When V adatom on a free-standing 1T-ZrS2 monolayer containing a single top-layer S vacancy (landing site for approach from below) is calculated with r2SCAN+rVV10 (remark: the spin state depends on the k-mesh), the site-projected moment of V (Hirshfeld scheme) is 1.03 μ_B and the total magnetic moment is 1 μ_B.